r2SCAN-L gives SrZrN2 [I-42d] (pressure: 3 GPa) a mean electron effective mass of 0.64 m_e. GGA-PBEsol predicts that KNbO3 [Amm2] (remark: doubtful: a reported test of magnetic order or of stability may not show what is said of it) has a mean electron effective mass of 0.47 m_e. HSE gives RbKNaAs [P63mc] a mean electron effective mass of 0.13 m_e. GLLB-SC gives Ba3SSe2 [Immm] (+1.5% shear strain between [001] and [100]) (remark: doubtful) a mean electron effective mass of 0.45 m_e. LDA predicts that Zn2In3AlO8 [R-3m] has a mean electron effective mass of 0.21 m_e. MS1 gives magnesium gallium sulfide [R3m] a mean electron effective mass of 0.14 m_e. r2SCAN+D3(BJ) gives Al5P2AsSb2 [Imm2] (remark: doubtful) a mean electron effective mass of 0.29 m_e. GGA-PBEsol predicts that NaAgO2 [Cmcm] has a mean electron effective mass of 0.72 m_e. AM05 predicts that YAuO2 [P63/mmc] (ε_[11-20] = -3%, uniaxial) has a mean electron effective mass of 0.49 m_e. GGA-PBEsol gives MgCd6S7 [R3m] (+0.75% equibiaxial strain in (0001)) a mean electron effective mass of 0.14 m_e. OFR2 gives iodine(V) fluoride [Cmc21] (remark: doubtful) a mean electron effective mass of 1.39 m_e. GLLB-SC predicts that zinc-blende beryllium telluride (ε_[110] = -1.2%, uniaxial) has a mean electron effective mass of 0.36 m_e.